Computed values

Task: estimate the binary-encounter-Bethe (BEB) theory on Hartree-Fock orbitals with an ωB97M-V threshold result for gaseous SnClI (name: chloroiodotin) (remark: this method missed its lab check).
Answer: maximum total electron-impact ionization cross section 12.6 Å²

Q: What does binary-encounter-Bethe (BEB) theory on Hartree-Fock orbitals with an ωB97M-V threshold give for gaseous P(SH) (name: (sulfanyl)phosphorus) (remark: this method missed its lab check; a ground state's spin is unsure)?
A: The maximum total electron-impact ionization cross section is 7.74 Å².

Q: What does binary-encounter-Bethe (BEB) theory on G0W0 levels//ωB97X-D3(BJ) give for gaseous GeEtCl (name: chloro(ethyl)germanium) (remark: this method missed its lab check)?
A: The maximum total electron-impact ionization cross section is 13.5 Å².

Task: estimate the binary-encounter-Bethe (BEB) theory on G0W0 levels//ωB97X-D3(BJ) result for gaseous VOCl (name: chlorooxovanadium) (remark: not checked against measurements).
Answer: maximum total electron-impact ionization cross section 8.95 Å² and incident electron energy at maximum ionization cross section 80 eV

Task: estimate the binary-encounter-Bethe (BEB) theory on G0W0 levels//ωB97X-D3(BJ) result for gaseous AlMe(CF3) (name: methyl(trifluoromethyl)aluminium) (remark: this method missed its lab check).
Answer: maximum total electron-impact ionization cross section 11.2 Å²

Q: What does binary-encounter-Bethe (BEB) theory on G0W0 levels//ωB97X-D3(BJ) give for gaseous CrOCl4 (name: tetrachlorooxochromium) (remark: not checked against measurements; spin-contaminated)?
A: The maximum total electron-impact ionization cross section is 18.0 Å² and the incident electron energy at maximum ionization cross section is 76 eV.

Q: What does binary-encounter-Bethe (BEB) theory on Hartree-Fock orbitals with an ωB97M-V threshold give for gaseous SnCl3(OtBu) (name: (tert-butoxo)trichlorotin) (remark: this method missed its lab check)?
A: The maximum total electron-impact ionization cross section is 23.1 Å².

Q: What does binary-encounter-Bethe (BEB) theory on G0W0 levels//ωB97X-D3(BJ) give for gaseous WF3Cl3 (name: trichlorotrifluorotungsten) (remark: not checked against measurements)?
A: The maximum total electron-impact ionization cross section is 17.0 Å² and the incident electron energy at maximum ionization cross section is 85 eV.

Q: What does binary-encounter-Bethe (BEB) theory on G0W0 levels//ωB97X-D3(BJ) give for gaseous SiH2Ph (name: dihydrido(phenyl)silicon) (remark: this method missed its lab check)?
A: The maximum total electron-impact ionization cross section is 18.4 Å².

Q: What does binary-encounter-Bethe (BEB) theory on G0W0 levels//ωB97X-D3(BJ) give for gaseous GeCl3(acac) (name: (acetylacetonato)trichlorogermane) (remark: this method missed its lab check)?
A: The maximum total electron-impact ionization cross section is 28.3 Å².

Q: What does binary-encounter-Bethe (BEB) theory on G0W0 levels//ωB97X-D3(BJ) give for gaseous Me2SO (name: dimethyl sulfoxide) (remark: this method missed its lab check)?
A: The maximum total electron-impact ionization cross section is 11.3 Å².

Task: estimate the binary-encounter-Bethe (BEB) theory on G0W0 levels//ωB97X-D3(BJ) result for gaseous In(OMe) (name: methoxoindium) (remark: this method missed its lab check).
Answer: maximum total electron-impact ionization cross section 9.77 Å²

Task: estimate the binary-encounter-Bethe (BEB) theory on G0W0 levels//ωB97X-D3(BJ) result for gaseous SnF(OH)2 (name: fluorodihydroxotin) (remark: this method missed its lab check).
Answer: maximum total electron-impact ionization cross section 8.73 Å²

Q: What does binary-encounter-Bethe (BEB) theory on Hartree-Fock orbitals with an ωB97M-V threshold give for gaseous Hf(SiH3)(NMe2)3 (name: tris(dimethylamido)(silyl)hafnium) (remark: not checked against measurements)?
A: The maximum total electron-impact ionization cross section is 31.5 Å² and the incident electron energy at maximum ionization cross section is 72 eV.

Task: estimate the binary-encounter-Bethe (BEB) theory on G0W0 levels//ωB97X-D3(BJ) result for gaseous ZnMe(StBu) (name: (tert-butanethiolato)(methyl)zinc) (remark: this method missed its lab check).
Answer: maximum total electron-impact ionization cross section 22.0 Å²

Q: What does binary-encounter-Bethe (BEB) theory on G0W0 levels//ωB97X-D3(BJ) give for gaseous Co(OAc)3 (name: tris(acetato)cobalt) (remark: not checked against measurements)?
A: The maximum total electron-impact ionization cross section is 26.8 Å² and the incident electron energy at maximum ionization cross section is 93 eV.

Q: What does binary-encounter-Bethe (BEB) theory on G0W0 levels//ωB97X-D3(BJ) give for gaseous RuCpH (name: (cyclopentadienyl)hydridoruthenium) (remark: not checked against measurements)?
A: The maximum total electron-impact ionization cross section is 20.0 Å² and the incident electron energy at maximum ionization cross section is 70 eV.

Q: What does binary-encounter-Bethe (BEB) theory on G0W0 levels//ωB97X-D3(BJ) give for gaseous Mn(allyl) (name: (allyl)manganese) (remark: not checked against measurements)?
A: The maximum total electron-impact ionization cross section is 12.4 Å² and the incident electron energy at maximum ionization cross section is 72 eV.